Calculated properties

1. Co-Ni-Pd compound Co₄Ni₄Pd in I4/mmm: r²SCAN volume 11.2 Å³ per atom
2. BeGa2Te2 in P-3m1: r2SCAN+rVV10 volume 25.0 Å³ per atom
3. BeMnAlBO6 in P21/c: r2SCANh volume 7.8 Å³ per atom
4. strontium zinc titanium nitride (Sr₂Zn₂TiN₄) in P1̄: r²SCAN volume 15.2 Å³ per atom
5. cobalt tin tungsten oxide (CoSnWO₆) in P3̄1c: r2SCAN+U+rVV10 volume 11.4 Å³ per atom
6. Sc₄BN₅ in R3̄m: r²SCAN volume 11.4 Å³ per atom
7. ZrN2O5 in P-1: HSE06+D3 volume 15.0 Å³ per atom
8. molybdenum gallium arsenide (MoGa₂As₄) in I4̄: r²SCAN volume 24.1 Å³ per atom